Q: What does rev-vdW-DF2 give for CH3C(CH3)N(a) → CH3C(CH2)N(a) + H(a) on the Mo(110) facet (remark: not checked against measurements)?
A: The energy of reaction with all species adsorbed separately is -0.66 eV.

Task: estimate the optB88-vdW//rev-vdW-DF2 result for the reaction HCOOH* → HCO* + OH* on Ru(0001) precovered with 1.9 (EtCp) per nm² (1.59 nm² cell) (remark: not checked against measurements; an adsorbed state may be short-lived).
Answer: energy of reaction with all species adsorbed separately -0.37 eV

Q: What does RPBE//r2SCAN+rVV10 give for the reaction AsH2* + H* → AsH* + H2(g) (elimination from an adsorbed fragment; the group's H leaves with the other site's H) at two neighbouring rebonded atoms at a step's foot (Si-AsH2 and Si-H) on H-covered Si(001)-(2×1) with rebonded SB step edges, apart from the reacting sites (cell cross-section 4.73 nm² parallel to the surface) (remark: not checked against measurements; the path's product lies well above the lowest)?
A: The reaction energy to the adsorbed products, before desorption is 1.93 eV.

Q: What does RPBE//rev-vdW-DF2 give for the Langmuir–Hinshelwood step acac(a) + HCOOH(a) → Hacac(a) + HCOO(a) over Ir(211) (Hacac: acetylacetone (enol), acac: acetylacetonate) (remark: not checked against measurements)?
A: The energy of reaction with all species adsorbed separately is -0.46 eV.